Within DFT-HSE06, B on Ge's site next to S on Ge's site in diamond-cubic Ge (Fd-3m) (at the measured lattice, charge 0, spin 1/2, about Cs symmetry, nucleus: Ge with 3 Ge at 2.42 to 2.43 Å, with the most spin) (remark: the isotropic part lacks core polarization) is found to have a ⁷³Ge principal hyperfine coupling constant of smallest magnitude of -160 MHz, an intermediate-magnitude principal value of the ⁷³Ge hyperfine tensor of -161 MHz and a ⁷³Ge principal hyperfine coupling constant (largest in magnitude) of -227 MHz.
Within DFT-HSE06, interstitial W in zinc-blende SiGe (F-43m) (an ordered alloy, charge +1, spin 1/2, about C3v symmetry, nucleus: Ge with 4 Si at 2.40 Å, 4.92 Å from the atom with the most spin) (remark: sensitive to the k-mesh; the isotropic part lacks core polarization) is found to have a ⁷³Ge principal hyperfine coupling constant of smallest magnitude of -19.3 MHz, an intermediate-magnitude principal value of the ⁷³Ge hyperfine tensor of -19.3 MHz and a ⁷³Ge principal hyperfine coupling constant (largest in magnitude) of -32.3 MHz.
The complex formed by a Ga substitutional on Ge and a Si substitutional on Ge in rutile germanium oxide (charge 0, spin 1/2, about Cs symmetry, nucleus: Ge with 6 O at 1.83 to 2.05 Å, 2.05 Å from the atom with the most spin) was studied in DFT-HSE06 (remark: the isotropic part lacks core polarization), where its ⁷³Ge principal hyperfine coupling constant of smallest magnitude equals 4.10 MHz, its intermediate-magnitude principal value of the ⁷³Ge hyperfine tensor equals 4.22 MHz and its ⁷³Ge principal hyperfine coupling constant (largest in magnitude) equals 4.65 MHz.